Calculated properties

Q: What does HSEsol give for Si2(CN2)N2 (Aea2, #41)?
A: The calculated E_g^dir is 5.78 eV, the density is 2.25 g cm⁻³ and the formation energy ΔE_cp relative to the most competing phases is 102 meV atom⁻¹.

Q: What does r2SCAN+U give for V2Mo3O12 (P21212, #18)?
A: The V/N is 16.6 Å³/atom.

Task: estimate the r²SCAN result for Sm3InS6 (Pnnm, #58).
Answer: formation energy -1.99 eV per atom

Task: estimate the derived from a search for surface states (r2SCAN) result for chalcopyrite CuAlTe2 (remark: may differ on a face or cut of like energy).
Answer: surface band gap as a percentage of the bulk gap at the semi-local level 69 %